Calculated properties

Calculations on the rutile-type WO2(100) surface (7.5 Å thick film) with AM05 yield a D(E) averaged from about 0.2 eV below to about 0.2 eV above EF of 0.352 states/eV per atom.